compound	method	shortest Bi-O distance (centre to ligand) [Å]	longest Bi-O distance (centre to ligand) [Å]	intrinsic atomic orbital charge on the central Bi [e]	Bader charge on the central Bi [e]	distance between the two central atoms [Å]
gaseous [Bi(OH)3]2	PBE0-D3(BJ)	2.034	2.658	1.51	1.87	3.806